Within PBEsol, GaPS3Se (P1) is found to have a volume of 23 Å³/atom.